Simulation summary

* tetragonal AgHg2GaSe4 (space group I-42m): PBEsol G_VRH 16.28 GPa, modulus of elasticity (Hill average) 44.49 GPa, stiffness matrix element C11 69.31 GPa, stiffness matrix element C12 49.70 GPa, stiffness matrix element C13 49.11 GPa, stiffness matrix element C33 65.83 GPa
* monoclinic YTl2BiSe4 (space group P2/m): PBEsol G_VRH 23.60 GPa, modulus of elasticity (Hill average) 60.06 GPa, frequency of the highest optical mode at Γ in the computed cell 178.8 cm⁻¹, νH 0.272, polycrystalline longitudinal sound velocity 3.178 km s⁻¹, polycrystalline shear wave velocity 1.777 km s⁻¹
* orthorhombic HfPbO4 (space group Pmmm): PBEsol G_VRH 73.07 GPa, modulus of elasticity (Hill average) 193.1 GPa, νH 0.321, polycrystalline longitudinal sound velocity 5.422 km s⁻¹, polycrystalline shear wave velocity 2.784 km s⁻¹
* orthorhombic SrPtO3 (space group Cmcm): PBEsol G_VRH 73.06 GPa, modulus of elasticity (Hill average) 190.3 GPa, νH 0.302, polycrystalline longitudinal sound velocity 5.366 km s⁻¹, polycrystalline shear wave velocity 2.857 km s⁻¹
* tetragonal Y3CoNi2 (space group P4/mmm): MACE-MPA-0 (machine-learned potential) G_VRH 34.86 GPa, modulus of elasticity (Hill average) 91.72 GPa, stiffness matrix element C11 146.6 GPa, stiffness matrix element C12 48.78 GPa, stiffness matrix element C13 49.99 GPa, stiffness matrix element C33 154.7 GPa
* cubic RbNaTa2O6 (space group Fm-3m): MACE-MPA-0+D3(BJ) (machine-learned potential) G_VRH 115.8 GPa, modulus of elasticity (Hill average) 288.4 GPa, stiffness matrix element C11 401.8 GPa, stiffness matrix element C12 81.51 GPa, stiffness matrix element C44 93.06 GPa, νH 0.245
* tetragonal Cs2AlBr5 (space group P4/mmm): PBEsol G_VRH 6.92 GPa, modulus of elasticity (Hill average) 17.26 GPa, stiffness matrix element C11 20.67 GPa, stiffness matrix element C12 1.45 GPa, stiffness matrix element C13 6.95 GPa
* trigonal In6N2PAs3 (space group P3m1): MACE-MPA-0 (machine-learned potential) G_VRH 22.46 GPa, modulus of elasticity (Hill average) 60.20 GPa, stiffness matrix element C11 97.72 GPa, stiffness matrix element C12 48.10 GPa, stiffness matrix element C13 40.37 GPa, stiffness matrix element C33 112.6 GPa
* monoclinic LiAg2NbSe3S (space group Cm): PBEsol G_VRH 9.16 GPa, modulus of elasticity (Hill average) 23.68 GPa, frequency of the highest optical mode at Γ in the computed cell 421.8 cm⁻¹, alloy formation enthalpy from the P-42m parent compounds LiAg2NbSe4 and LiAg2NbS4 -2.085 meV atom⁻¹, νH 0.292, polycrystalline longitudinal sound velocity 2.676 km s⁻¹
* 4H-SiC, at 7.5 GPa: PET-OMAD-S (machine-learned potential) G_VRH 180.5 GPa, modulus of elasticity (Hill average) 434.0 GPa, stiffness matrix element C11 511.1 GPa, stiffness matrix element C12 142.0 GPa, stiffness matrix element C13 75.43 GPa, stiffness matrix element C33 577.6 GPa [experiment: SiC (4H, P63mc) at ambient pressure: C13 = 52 GPa (300 K), C33 = 553 GPa (300 K); SiC (hexagonal (4H, 6H), P63mc) at ambient pressure: C11 = 502 GPa (single crystal, one value given for both 4H and 6H), C12 = 95 GPa (single crystal, one value given for both 4H and 6H); SiC (mixed 4H and 6H, P63mc) at ambient pressure: Young's modulus = 435 GPa (ceramic, 1.5 wt% C added, about 0.6 wt% O in powder); SiC (phase not stated) at ambient pressure: shear modulus = 179 GPa (ceramic, armour-grade tile, density 3.152 g/cm3, ultrasonic)]
* Ra3SrO4 (space group Cmmm): PET-MAD-S 1.6 (machine-learned potential) G_VRH 30.84 GPa, modulus of elasticity (Hill average) 81.01 GPa, νH 0.313, polycrystalline longitudinal sound velocity 3.789 km s⁻¹, polycrystalline shear wave velocity 1.976 km s⁻¹, elastic Debye temperature θD 235.6 K
* monoclinic CaMgRb2I6 (space group Pm): rVV10 G_VRH 6.51 GPa, modulus of elasticity (Hill average) 17.18 GPa, νH 0.318, polycrystalline longitudinal sound velocity 2.466 km s⁻¹, polycrystalline shear wave velocity 1.273 km s⁻¹
* tetragonal Ti2PtSi2 (space group P4/mbm): PET-OMat-S (machine-learned potential) G_VRH 89.99 GPa, modulus of elasticity (Hill average) 227.8 GPa, stiffness matrix element C11 300.6 GPa, stiffness matrix element C12 121.5 GPa, stiffness matrix element C13 110.4 GPa, stiffness matrix element C33 203.7 GPa
* tetragonal CaLaPrZn (space group I4/mmm): MACE-MPA-0 (machine-learned potential) G_VRH 14.66 GPa, modulus of elasticity (Hill average) 37.54 GPa, frequency of the highest optical mode at Γ in the computed cell 158.3 cm⁻¹, νH 0.280, polycrystalline longitudinal sound velocity 3.152 km s⁻¹, polycrystalline shear wave velocity 1.741 km s⁻¹
* CaScTaCu2 (space group I-4m2): PBEsol G_VRH 19.47 GPa, modulus of elasticity (Hill average) 54.16 GPa, stiffness matrix element C11 113.8 GPa, stiffness matrix element C12 58.87 GPa, stiffness matrix element C13 77.02 GPa, stiffness matrix element C33 92.12 GPa
* rhombohedral BaMgAu2 (space group R-3m): MACE-MPA-0 (machine-learned potential) G_VRH 18.82 GPa, modulus of elasticity (Hill average) 48.37 GPa, stiffness matrix element C11 70.82 GPa, stiffness matrix element C12 30.51 GPa, stiffness matrix element C13 21.91 GPa, stiffness matrix element C33 53.03 GPa